{"compound": "Cd3Zn3S4Se2", "space_group": "P3m1", "method": "PET-MAD-S 1.6 (machine-learned potential)", "lowest q = 0 optical phonon frequency ν_opt (minus sign if imaginary) [cm^-1]": 27.46, "average lattice thermal conductivity at 300 K [W m⁻¹ K⁻¹]": 6.994, "phonon thermal conductivity κ_ph in the plane normal to c at 300 K [W m⁻¹ K⁻¹]": 7.495, "c-axis κ_lat at 300 K [W m⁻¹ K⁻¹]": 5.992, "mean κ_lat of the monoisotopic crystal at T = 300 K [W m⁻¹ K⁻¹]": 7.255}
{"compound": "beta-Lu2Si2O7", "system": "at 16 GPa", "measured": "Lu2Si2O7 (C2/m): refractive index 1.74 (Ce-doped)", "method": "DFT-PBEsol", "lowest q = 0 optical phonon frequency ν_opt (minus sign if imaginary) [cm^-1]": 85.21, "average high-frequency dielectric constant": 3.434, "n_avg (long-wavelength limit, mean over directions)": 1.853}
{"compound": "CaAgSeI", "space_group": "R-3m", "method": "rVV10", "lowest q = 0 optical phonon frequency ν_opt (minus sign if imaginary) [cm^-1]": 29.41}
{"compound": "Sc4S", "space_group": "R-3m", "system": "at 1 GPa", "method": "DFT-HSE06", "lowest q = 0 optical phonon frequency ν_opt (minus sign if imaginary) [cm^-1]": 86.31}
{"compound": "cubic Hf3N4", "space_group": "I-43d", "system": "uniaxial [110] strain of +3%", "method": "DFT-PBEsol", "lowest q = 0 optical phonon frequency ν_opt (minus sign if imaginary) [cm^-1]": 91.68}
{"compound": "Ag2Ga2S3Te", "space_group": "C2", "system": "biaxially strained by +0.75% in the (010) plane", "method": "DFT-HSE06", "lowest q = 0 optical phonon frequency ν_opt (minus sign if imaginary) [cm^-1]": 34.41}
{"compound": "AlZr3Ti2", "space_group": "P4/mmm", "method": "EAM (force field)", "lowest q = 0 optical phonon frequency ν_opt (minus sign if imaginary) [cm^-1]": 67.70}
{"compound": "In4Ga2As3Sb3", "space_group": "P3m1", "system": "uniaxial [1-100] strain of -1%", "method": "DFT-r2SCAN", "lowest q = 0 optical phonon frequency ν_opt (minus sign if imaginary) [cm^-1]": 25.31}
{"compound": "ZnGa3Ge4", "space_group": "Imm2", "method": "PET-OMAD-S (machine-learned potential)", "remark": "doubtful: it relaxed to a cell whose proportions differ from the given one's by over 8%", "lowest q = 0 optical phonon frequency ν_opt (minus sign if imaginary) [cm^-1]": 28.67}
{"compound": "In4Sb3P", "space_group": "Cm", "system": "uniaxial [001] strain of +2%", "method": "DFT-r2SCAN", "remark": "doubtful: differences from other cells or methods may come from unequal k-meshes, smearings or other settings", "lowest q = 0 optical phonon frequency ν_opt (minus sign if imaginary) [cm^-1]": 30.65}
{"compound": "Mg3Se2Te", "space_group": "Imm2", "method": "DFT-r2SCAN", "lowest q = 0 optical phonon frequency ν_opt (minus sign if imaginary) [cm^-1]": 62.96}
{"compound": "Zr6ScGa2C3", "space_group": "C2/m", "method": "DFT-PBEsol", "lowest q = 0 optical phonon frequency ν_opt (minus sign if imaginary) [cm^-1]": -91.57}